Computed values

Task: estimate the transition-state theory on RPBE//r²SCAN+rVV10 result for the reaction O-H* + (O)2AlEt* → (O)3Al* + C2H6 (later ligand exchange; following O-H* + AlEt3 → O-AlEt2* + C2H6 and then O-H* + O-AlEt2* → (O)2AlEt* + C2H6; the grafted Al is bonded to two O of the surface) on amorphous SiO$_2$ with 4.1 OH/nm² (1.45 nm² surface cell) (remark: r2SCAN+rVV10 missed its lab check on barriers; may be largely strain; one patch of a glass that a learned potential made).
Answer: log10 of the rate constant of crossing the barrier in s⁻¹ (100 °C) -3.6, log10 of the rate constant of crossing the barrier in s⁻¹ (200 °C) -0.2, log10 of the rate constant of crossing the barrier in s⁻¹ (300 °C) 2.0 and log10 of the rate constant of crossing the barrier in s⁻¹ (400 °C) 3.6

Q: What does transition-state theory on r²SCAN+rVV10 give for the reaction GeH3* + H* → GeH2* + H2(g) (elimination from an adsorbed fragment; the group's H leaves with the other site's H, and its Ge atom bonds to that site) at two neighbouring rebonded atoms at a step's foot (Si-GeH3 and Si-H) on otherwise H-saturated Si(001)(2×1) containing rebonded SB steps (4.73 nm² surface cell) (remark: not checked against measurements)?
A: The log10 of the rate constant of crossing the barrier in s⁻¹ (400 °C) is -7.1, the log10 of the rate constant of crossing the barrier in s⁻¹ (600 °C) is -2.5, the log10 of the rate constant of crossing the barrier in s⁻¹ (800 °C) is 0.4 and the log10 of the rate constant of crossing the barrier in s⁻¹ (1000 °C) is 2.4.